DFT results

| crystal | system | functional | remark | areal number density of film Ba to electrode Ru contacts [per nm²] | length of the shortest contact between barium in the film and ruthenium in the electrode [Å] | mean interfacial bond length between film Ba and electrode Ru [Å] | areal number density of film Ba to electrode Sr contacts [per nm²] | length of the shortest contact between barium in the film and strontium in the electrode [Å] | mean interfacial bond length between film Ba and electrode Sr [Å] |
|---|---|---|---|---|---|---|---|---|---|
| (001)-oriented SrRuO3/P4mm-BaTiO3/SrRuO3 heterostructure with RuO2-terminated electrodes under short-circuit boundary conditions | 17 cation planes thick, ending in BaO, at -3% biaxial strain, cubic perovskite SrRuO3 strained to fit the film, abrupt single-domain model, at the interface that the polarization points toward | r²SCAN+rVV10 | not checked against measurements | 27.0 | 3.37 | 3.37 | 6.8 | 4.03 | 4.03 |